{"formula": "Ge3AsP2", "sg": "C2/m", "case": "(20-1) facet", "xc": "r2SCAN+rVV10", "ionisation energy [eV]": 5.34}